Calculated properties

The In(B) defect in ZrB2 (space group #191) was studied in r2SCAN (remark: not checked against measurements; may not be converged with the cell's size), where its In impurity formation energy, referenced to bulk In and bulk B equals 6.62 eV.
The Y(Mo) defect in AlMo3 (space group #223) (Δμi ≤ 0 and vacancy E_f ≥ 0 as the only bounds on the rich limits, no limits from other compounds) was studied in optB86b-vdW on r²SCAN geometries (remark: not checked against measurements), where its heat of solution of bulk yttrium at the Mo-rich limit equals 1.89 eV and its heat of solution of bulk yttrium at the Al-rich limit equals 1.59 eV.
K interstitial in a-ZrB2 (relaxed from the largest voids, site-averaged) was studied in PBEsol on r²SCAN geometries (remark: not checked against measurements; a learned potential made the glass), where its insertion energy relative to bulk K equals 3.98 eV.
Within optB86b-vdW on r²SCAN geometries, the In(Ni) defect in NiSi2 (space group #225) (Δμi ≤ 0 and vacancy E_f ≥ 0 as the only bounds on the rich limits, no limits from other compounds) (remark: not checked against measurements) is found to have a heat of solution of bulk indium at the Ni-rich limit of 4.95 eV and a heat of solution of bulk indium at the Si-rich limit of 3.97 eV.
Rh on Al's site in TiAl3 (space group I4/mmm) (the lowest of the inequivalent sites, rich limits set by the pure elements or spontaneous vacancies, ignoring other compounds) was studied in RPBE on r²SCAN geometries (remark: not checked against measurements), where its heat of solution of bulk rhodium at the Ti-rich limit equals -0.81 eV and its heat of solution of bulk rhodium at the Al-rich limit equals -0.29 eV.
The Sn(Zr) defect in ZrSi2 (space group #63) (Δμi ≤ 0 and vacancy E_f ≥ 0 as the only bounds on the rich limits, no limits from other compounds) was studied in PBEsol on r²SCAN geometries (remark: not checked against measurements), where its heat of solution of bulk tin at the Zr-rich limit equals 5.11 eV and its heat of solution of bulk tin at the Si-rich limit equals 2.83 eV.
The Fe(i) defect in Pd2Si (space group #189) was studied in r2SCAN (remark: not checked against measurements), where its heat of solution of Fe from bulk iron equals 0.73 eV.
The Ni(Rh) defect in AlRh (space group #221) (Δμi ≤ 0 and vacancy E_f ≥ 0 as the only bounds on the rich limits, no limits from other compounds) was studied in r2SCAN (remark: not checked against measurements), where its heat of solution of bulk nickel at the Rh-rich limit equals 1.14 eV and its heat of solution of bulk nickel at the Al-rich limit equals -0.65 eV.
Within HSE06 on r²SCAN geometries, a single Ni atom inserted into an amorphous SiCN:H network with 21 at.% H (q = +3 e, Fermi level in mid-gap, arithmetic mean over the global-minimum sites of the cells) (remark: not checked against measurements; the glass is a bond-switching model; the guest binds to a flaw of the glass in some cells; the glass settled further in some cells; charge or spin leaves the guest in some cells; this method may prefer other sites) is found to have a formation energy with μ_Ni set to the energy of an isolated Ni atom of -0.03 eV.
Within RPBE on r²SCAN geometries, the Sc(Si) defect in NbSi2 (space group #180) (Δμi ≤ 0 and vacancy E_f ≥ 0 as the only bounds on the rich limits, no limits from other compounds) (remark: not checked against measurements) is found to have a heat of solution of bulk scandium at the Nb-rich limit of 0.53 eV and a heat of solution of bulk scandium at the Si-rich limit of 1.32 eV.
Within RPBE on rescaled r²SCAN geometries, carbon trapped by the nitrogen vacancy in NbN (space group #187) (6 Nb and 2 N around C, counting the energy to form the vacancy, diamond as the C source, removed N placed in a pure N reservoir) (remark: not checked against measurements) is found to have an E_sol (no ZPE) of 1.14 eV.
The N(i) defect in Au (space group #225) (most favorable position, N 4-fold coordinated by Au, with respect to N in gaseous N2) was studied in PBEsol on rescaled r²SCAN geometries (remark: the same calculation in r2SCAN missed its lab check on heats of solution), where its E_sol (no ZPE) equals 3.64 eV and its heat of solution with the ZPE correction calculated in r2SCAN equals 3.65 eV.
Within PBEsol on rescaled r²SCAN geometries, argon trapped by the titanium vacancy in TiSi2 (space group #70) (Ar in a 4Ti+10Si shell, one Si atom on an Ti site, vacancy-formation cost included, Ar gas and elemental Ti as reservoirs) (remark: not checked against measurements) is found to have an E_sol (no ZPE) of 9.37 eV and a heat of solution with the ZPE correction calculated in r2SCAN of 9.41 eV.
The In(Ta) defect in TaN (space group #187) (Δμi ≤ 0 and vacancy E_f ≥ 0 as the only bounds on the rich limits, no limits from other compounds) was studied in PBEsol on r²SCAN geometries (remark: not checked against measurements), where its heat of solution of bulk indium at the Ta-rich limit equals 5.22 eV and its heat of solution of bulk indium at the N-rich limit equals 2.55 eV.
Within PBEsol on r²SCAN geometries, Ga interstitial in a-Ti42C17N41 (relaxed from the largest voids, site-averaged) (remark: not checked against measurements; a learned potential made the glass) is found to have an insertion energy relative to bulk Ga of 0.47 eV.
Within r2SCAN, the Sb(Si) defect in WSi2 (space group #139) (remark: not checked against measurements; may not be converged with the cell's size) is found to have a Sb impurity formation energy, referenced to bulk Sb and bulk Si of 2.76 eV.